Simulation summary

With r2SCAN+rVV10, we obtain for KCaTaS4 [P21/m] a mean K Bader volume of 21.6 Å^3, a mean Ca Bader volume of 14.0 Å^3, a mean Ta Bader volume of 14.1 Å^3 and a mean S Bader volume of 34.5 Å^3.